Simulation summary

At the LAK on r2SCAN geometries level, a Zn atom (bonded to 4 O; 3.51 Å from the defect) at an O vacancy (charge +2; the missing O was bonded to 2 In and 2 Zn; nearest metals In at 2.2 Å, Zn at 2.5 Å, Zn at 2.5 Å, In at 2.7 Å and In at 3.2 Å) in amorphous In-Zn oxide (In:Zn = 1:3) (remark: such values missed their lab check; a learned potential made the glass) shows a zinc-67 quadrupolar coupling C_Q of 21.1 MHz.
At the rev-vdW-DF2 level, H adatom on Mo(110) precovered with 24.0 B atoms per nm² (in-plane cell area 1.75 nm²) (remark: the search may have missed a lower arrangement of the layer) shows a net atoms-in-molecules (AIM) charge of the adsorbate of -0.54 e, an adsorption-induced work function shift Δφ of 0.11 eV and an upper end of the adsorbate's harmonic vibrational spectrum of 2458 cm⁻¹.
At the r2SCAN level, the O interstitial solute at the 22° (10 -9 -1 7)/(5 -11 6 7) asymmetric GB in hcp-Ru (MLFF-screened site, rank 129 out of 136 counting from the most stable, areal solute concentration 0.84 atoms/nm²) (remark: the solute changed the boundary's structure) shows a smallest distance between an oxygen atom and any ruthenium atom of 1.90 Å, a QTAIM (Bader) atomic charge of the O solute of -0.98 e and an atomic volume of the O solute (Voronoi) of 10.0 Å³.
At the HSE06 level, O at an interstitial site in amorphous In-Ga oxide (In:Ga = 2:1 at. ratio) (peroxo site, q = 0 geometry: d(O–Ga) = 1.88 Å, d(O–In) = 2.39 Å, d(O′–Ga) = 1.90 Å, d(O′–In) = 2.23 Å) (remark: a learned potential made the glass; not checked against measurements, and a related check on crystals missed; one site in one model) shows a (2−/0) thermodynamic transition level above the valence band edge of 1.38 eV.
At the ωB97M-V//ωB97X-D3(BJ) level, gaseous Ag(NH3) (name: amminesilver) (remark: not checked against measurements) shows a first vertical ionization energy of 5.80 eV, a first adiabatic ionization energy of 5.66 eV, an EA (vertical) of 0.41 eV, an AEA to a weakly bound anionic complex of fragments of 1.07 eV and a vertical detachment energy of the anion (weakly bound fragments) of 1.31 eV.
According to HSE06 on r2SCAN geometries, an O atom (neighbours Ga at 1.85 Å (which has 4 O), In at 2.12 Å (6 O), In at 2.13 Å (3 O); 3.08 Å from the defect) at an O vacancy (charge +1; the missing O was bonded to 1 In and 2 Ga; nearest metals In at 1.7 Å, Ga at 2.0 Å, Ga at 2.0 Å, Ga at 3.6 Å and Ga at 3.8 Å) in amorphous In-Ga-Zn oxide (In:Ga:Zn = 1:2:1) (remark: not checked against measurements; a learned potential made the glass; this form is never the stable one in HSE06) has an isotropic ¹⁷O hyperfine constant a_iso of -33.4 MHz, a smallest-magnitude principal value of the ¹⁷O hyperfine tensor of -22.5 MHz, an intermediate-magnitude principal value of the ¹⁷O hyperfine tensor of -22.8 MHz and a ¹⁷O hyperfine coupling Azz (largest-magnitude principal value) of -54.8 MHz.
According to r2SCAN+rVV10//rev-vdW-DF2, dissociation of adsorbed H₂O into OH* and H* on Al-terminated Al₃Ti(110) (remark: the same calculation in rev-vdW-DF2 missed its lab check) has an Ea from the adsorbed reactant of 0.62 eV and an energy of the activated complex relative to the reactant in the gas phase of 0.02 eV.
At the r2SCAN ΔSCF level, an interstitial hydrogen atom complexed with substitutional zirconium on the hafnium site in monoclinic HfO₂ (charge +1, atom: O with 1 H at 0.98 Å, 2 Hf at 2.18 to 2.19 Å and 1 Zr at 2.30 Å, 1.0 Å from the defect) (remark: such values missed their lab check) shows an O 1s core-level shift relative to the same site in the perfect crystal of 2.50 eV, an O 1s binding energy minus its site-averaged value in the defect-free lattice of 2.25 eV, an initial-state O 1s binding-energy shift with respect to the corresponding site in the pristine crystal of 1.82 eV and a ΔEB(O 1s) due to final-state effects (vs. the same site in the pristine host) of 0.68 eV.
At the PBEsol level, the step running along the [1-10] direction on the (110) facet of W in Im-3m, cubic (one atomic layer in height, derived from (7 7 -2) without reconstruction, steps separated by terraces of width 11.1 Å) (remark: such dipoles came out smaller than the few measured ones) shows an electric dipole moment of one repeat length of step (positive for work function change ΔΦ < 0) of 0.379 D.
According to r2SCAN, N on Ge's site in diamond-cubic Ge in Fd-3m (net spin 0 μB at charge +1 and 1 μB at charge 0) (remark: such energies were too low in their lab check) has a vertical PL energy, conduction band electron captured by the defect at q = +1 of 0.36 eV, a vertical optical ionization energy, electron to the conduction band, initial charge state 0 of 0.41 eV and a vertical photoionization energy for hole emission from charge state +1 of 0.09 eV.
At the harmonic transition-state theory on rev-vdW-DF2 level, the elementary step SiH₄* + * → SiH₃* + H* on Cu(111) (remark: this method missed its lab check on barriers) shows a log₁₀ of the forward rate constant kf (s⁻¹) at 200 °C of 13.0, a log₁₀ of the forward rate constant kf (s⁻¹) at 300 °C of 13.1, a log₁₀ of the forward rate constant kf (s⁻¹) at 400 °C of 13.1, a log10 of the reverse rate constant in s⁻¹ at 300 °C, per site at unit coverages of 8.8 and a log10 of the reactive uptake coefficient per gas-surface collision at T = 300 °C of -0.2.
According to HSE06-D3(BJ)//r2SCAN+rVV10 with a ωB97M-V cluster correction, the etch step H(g) → H (on the site's own Si), with the surface's Si-Si (the named bond) parted, which frees SiH2(OH)2 (the first reaction of H• near the Si-Si back bond of (*Si)SiH(OH)2) on Si(111) capped by a monolayer of H, one on each topmost Si (surface area of 1.15 nm² per cell) (remark: not checked against measurements) has an E_ads before reaction (negative = bound) of 0.14 eV.
According to r2SCAN+rVV10, a short-circuited TaN(001)/HfO₂(001)/TaN(001) heterostructure with HfO₂ in the polar orthorhombic phase (Pca2_1) (monodomain film of 8 cation layers, rocksalt TaN electrodes strained to the film lattice, sharp interfaces, P relative to cubic fluorite) (remark: not checked against measurements) has an algebraically smaller principal strain of the electrode made commensurate with the film (compression negative) of 2.2 % and a maximum in-plane principal strain applied to the electrode to match the film (positive for tension) of 6.4 %.
At the ωB97M-V/C-PCM//B3LYP-D4 with no outer waters level, the aqueous equilibrium [Y(H2O)8]³⁺ + C5H7O2⁻ ⇌ [Y(C5H7O2)(H2O)6]²⁺ + 2 H2O (ligand, in any protonation state: acetylacetonate) (remark: the same calculation in ωB97M-V/SMD missed its lab check) shows a log10 of the complex formation constant at 25 °C of 23.1.
At the ωB97M-V//PBE0-D3(BJ) level, the gas-phase reaction HfCl3(O2CH) → HfCl3 + O2CH (remark: not checked against measurements) shows a bond dissociation enthalpy at 298 K of 541.8 kJ/mol, a ΔG_rxn at 298 K and 1 bar of 490 kJ/mol, a ΔG_rxn at 500 K and 1 bar of 454 kJ/mol and a ΔG_rxn at 700 K and 1 bar of 419 kJ/mol.
According to r2SCAN+rVV10, a wurtzite Al₀.₆₇Sc₀.₃₃N(0001) thin-film capacitor with its top and bottom Al(111) electrodes shorted together (6 cation planes thick, ordered alloy with zigzag chains of the rarer cation, fcc Al strained to fit the film, abrupt single-domain model, at the interface that the polarization points toward) (remark: not checked against measurements; an electrode reconstructed) has an interplanar distance from the film's interfacial cation layer to the nearest electrode plane of 2.69 Å, a buckling of the first electrode layer of 0.08 Å, an areal Bader charge density of the nearer half of the electrode of -2.94 e/nm², an average net charge on the film's outermost nitrogen atoms from Bader analysis of -2.24 e and a height of the film's outermost N atom relative to its last cation plane of -0.53 Å.